Computed values

PBEsol+D3(BJ) predicts that beta-InSe (space group P63/mmc) (started as P63/mmc) has a VRH shear modulus G of 17.40 GPa, an aggregate Young's modulus Y (VRH) of 44.66 GPa, an elastic tensor component C11 of 67.28 GPa, an elastic tensor component C12 of 24.43 GPa and an elastic tensor component C13 of 18.18 GPa.

SevenNet-l3i5 (machine-learned potential) predicts that Al4CN2Se (space group I-42m) has a VRH shear modulus G of 60.52 GPa, an aggregate Young's modulus Y (VRH) of 158.0 GPa, an elastic tensor component C11 of 177.6 GPa, an elastic tensor component C12 of 97.38 GPa, an elastic tensor component C13 of 120.0 GPa and an elastic tensor component C33 of 198.2 GPa.

MEAM (force field) gives Fe3Co4 (space group I4/mmm, #139) a VRH shear modulus G of 83.42 GPa, an aggregate Young's modulus Y (VRH) of 221.4 GPa, an elastic tensor component C11 of 252.1 GPa, an elastic tensor component C12 of 192.3 GPa, an elastic tensor component C13 of 192.9 GPa and an elastic tensor component C33 of 258.9 GPa.

SevenNet-l3i5 (machine-learned potential) gives CuHg2GaS4 (space group Aem2, #39) a VRH shear modulus G of 19.27 GPa, an aggregate Young's modulus Y (VRH) of 52.20 GPa, a maximum phonon frequency at Γ (simulation cell) of 328.8 cm⁻¹, an E − E(I-4 ordering) of 11.51 meV per atom, a Poisson's ratio (Voigt–Reuss–Hill average) of 0.354 and a polycrystalline longitudinal sound velocity of 3.757 km s⁻¹.

AM05 gives Mg2CdBN3 (space group P6_3/mmc, #194) a VRH shear modulus G of 26.53 GPa, an aggregate Young's modulus Y (VRH) of 72.84 GPa, an elastic tensor component C11 of 135.0 GPa, an elastic tensor component C12 of 97.49 GPa, an elastic tensor component C13 of 44.48 GPa and an elastic tensor component C33 of 217.2 GPa.

EAM (force field) gives Ag5Cu2Au (space group Amm2, #38) (remark: doubtful: it relaxed to a cell whose proportions differ from the given one's by over 8%) a VRH shear modulus G of 34.73 GPa, an aggregate Young's modulus Y (VRH) of 94.83 GPa, a maximum phonon frequency at Γ (simulation cell) of 193.6 cm⁻¹, an E − E(Pmm2 ordering) of 7.049 meV per atom, a Poisson's ratio (Voigt–Reuss–Hill average) of 0.365 and a polycrystalline longitudinal sound velocity of 3.816 km s⁻¹.

SevenNet-0+D3(BJ) (machine-learned potential) gives Cs2CdS2 (space group Ibam, #72) a VRH shear modulus G of 7.31 GPa, an aggregate Young's modulus Y (VRH) of 19.70 GPa, a Poisson's ratio (Voigt–Reuss–Hill average) of 0.347, a polycrystalline longitudinal sound velocity of 2.693 km s⁻¹, a vt (polycrystal) of 1.303 km s⁻¹ and a θD from elastic constants of 134.4 K.

PET-MAD-S 1.6+D3(BJ) (machine-learned potential) gives In3Ga3Se4Te2 (space group Cm) a VRH shear modulus G of 16.29 GPa, an aggregate Young's modulus Y (VRH) of 40.93 GPa and a Poisson's ratio (Voigt–Reuss–Hill average) of 0.257.